{"formula": "amorphous form of InGaZnO4", "case": "O atom (bonded to 2 In and 1 Zn; 3.86 Å from the defect) at interstitial H (charge -1; as a hydroxyl; nearest metals Zn at 2.5 Å, Zn at 2.6 Å, In at 2.6 Å, In at 2.8 Å and Ga at 2.9 Å)", "xc": "DFT (r2SCAN)", "remark": "not checked against measurements; a learned potential made the glass; metals trap two of the electrons, and in HSE06 such forms are almost never as stable as charge +1; includes a lasting rearrangement of the glass; without the cell's charged background, about 0.2 eV higher per unit of positive charge; with the core hole its sign may differ", "initial-state O 1s binding-energy shift (relative to its element's mean in the defect-free film) [eV]": -0.96, "initial-state O 1s binding-energy shift (relative to the same atom without the defect) [eV]": 0.10}
{"formula": "amorphous InGaZnO_x (In/Ga/Zn molar ratio 2/1/1)", "case": "O atom (bonded to 3 Ga; 3.30 Å from the defect) at an O vacancy holding one H (charge -1; as H on metal; the missing O was bonded to 1 Ga and 2 Zn; nearest metals Zn at 1.6 Å, Ga at 1.6 Å, Zn at 2.2 Å, Zn at 2.6 Å and In at 3.3 Å)", "xc": "DFT (r2SCAN)", "remark": "not checked against measurements; a learned potential made the glass; the structure isn't a minimum in HSE06; it may ionize in a larger cell; metals trap two of the electrons, and in HSE06 such forms are almost never as stable as charge +1; without the cell's charged background, about 0.2 eV higher per unit of positive charge; with the core hole its sign may differ", "initial-state O 1s binding-energy shift (relative to its element's mean in the defect-free film) [eV]": 0.29, "initial-state O 1s binding-energy shift (relative to the same atom without the defect) [eV]": -0.10}